Task: estimate the r2SCAN+rVV10 with HSE06 band edges result for Pm-3m CoAl(110) on R-3m KSmS2(0001), fit 2 (remark: this method failed a lab check: a barrier's change between two metals on one substrate; 4f levels left out).
Answer: n-SBH 2.84 eV and p-SBH 0.255 eV

Q: What does r2SCAN+rVV10 with HSE06 band edges give for trigonal La2O2S(0001) with a tetragonal Hf3Te2(001) overlayer (remark: this method failed a lab check: a barrier's change between two metals on one substrate)?
A: The n-SBH is 2.65 eV and the p-SBH is 1.43 eV.

Task: estimate the r2SCAN+rVV10 with HSE06 band edges result for Pmmn Cu3Al(100) on I41/a BaAu2O4(110) (remark: this method failed a lab check: a barrier's change between two metals on one substrate).
Answer: n-SBH 1.01 eV and p-SBH 1.99 eV

Task: estimate the r2SCAN+rVV10 with HSE06 band edges result for cubic C(111) with a tetragonal Nb4O5(100) overlayer (remark: this method failed a lab check: a barrier's change between two metals on one substrate).
Answer: n-SBH 3.97 eV and p-SBH 1.34 eV

Task: estimate the r2SCAN+rVV10 with HSE06 band edges result for cubic BAs(110) with a fluorite-type NiSi2(111) overlayer (remark: this method failed a lab check: a barrier's change between two metals on one substrate).
Answer: n-SBH 1.42 eV and p-SBH 0.338 eV

Task: estimate the r2SCAN+rVV10 with HSE06 band edges result for cubic Bi4Si3O12(100) with a bcc Mo(100) overlayer (remark: this method failed a lab check: a barrier's change between two metals on one substrate).
Answer: n-SBH 1.98 eV and p-SBH 2.86 eV

Q: What does r2SCAN with HSE06 band edges give for NbSi2 on an InAlP2(110) substrate (remark: this method failed a lab check: a barrier's change between two contacts on one III–V crystal; this method failed a lab check: a barrier's change between two nitrides or other such compounds on Si or Ge)?
A: The n-SBH is 0.961 eV and the p-SBH is 1.27 eV.

Task: estimate the r2SCAN+rVV10 with HSE06 band edges result for rhombohedral Ga7Te10(01-12) with a fcc Pb(100) overlayer (remark: this method failed a lab check: a barrier's change between two metals on one substrate).
Answer: n-SBH 0.920 eV and p-SBH 0.568 eV

Q: What does r2SCAN+rVV10 with HSE06 band edges give for cubic HfPdSn(110) with a cubic TiRu(110) overlayer (remark: this method failed a lab check: a barrier's change between two metals on one substrate)?
A: The n-SBH is 0.318 eV and the p-SBH is 0.263 eV.

Task: estimate the r2SCAN+rVV10 with HSE06 band edges result for cubic CoO(100) with a β-Mo2N(001) overlayer (remark: this method failed a lab check: a barrier's change between two metals on one substrate).
Answer: n-SBH 1.60 eV and p-SBH 2.02 eV

Q: What does r2SCAN+rVV10 with HSE06 band edges give for h-YInO3(10-10) with a fcc Pt(100) overlayer (remark: this method failed a lab check: a barrier's change between two metals on one substrate)?
A: The n-SBH is 1.12 eV and the p-SBH is 2.45 eV.

Q: What does r2SCAN+rVV10 with HSE06 band edges give for P6/mmm CoSn(10-10) on I-42d AgGaSe2(110) (remark: this method failed a lab check: a barrier's change between two metals on one substrate)?
A: The n-SBH is 0.353 eV and the p-SBH is 1.04 eV.

Q: What does r2SCAN+rVV10 with HSE06 band edges give for perovskite SrBiO3(010) with a CrB-type NiB(010) overlayer (remark: this method failed a lab check: a barrier's change between two metals on one substrate)?
A: The n-SBH is -0.0430 eV and the p-SBH is 1.13 eV.

Task: estimate the r2SCAN+rVV10 with HSE06 band edges result for rhombohedral Sr2NI(10-14) with a hexagonal TaB2(10-11) overlayer, fit 2 (remark: this method failed a lab check: a barrier's change between two metals on one substrate).
Answer: n-SBH 1.54 eV and p-SBH 1.26 eV

Q: What does r2SCAN+rVV10 with HSE06 band edges give for rhombohedral RbSmS2(0001) with a tetragonal Hf2Si(211) overlayer (remark: this method failed a lab check: a barrier's change between two metals on one substrate; 4f levels left out)?
A: The n-SBH is 2.83 eV and the p-SBH is 0.264 eV.

Q: What does r2SCAN+rVV10 with HSE06 band edges give for Pnma Ni2Ge(001) on P63/mmc Sc2O2S(0001) (remark: this method failed a lab check: a barrier's change between two metals on one substrate)?
A: The n-SBH is 1.17 eV and the p-SBH is 2.07 eV.